Within transition-state theory on r2SCAN+rVV10 with RPBE's prefactor, the isolated Pd adatom on Ni(111) at an A step (square microfacet) (remark: this method missed its lab check on barriers; only a scale, as the barrier is under 3 kT) is found to have a terrace hopping rate per path at 250 °C of 1.6e+11 s⁻¹ and a terrace hopping rate per path at 400 °C of 2.7e+11 s⁻¹.